Task: estimate the r²SCAN result for a (202̄1) slab of Ti₂InC (No. 194).
Answer: surface formation energy 2.0 J/m^2